HSE06 predicts that LuOsH₆ (space group R3̄m, #166) has a calculated E_gap of 0.00 eV. BLYP predicts that ZrTiSi (space group P6̄2m, #189) has a calculated E_gap of 0.00 eV.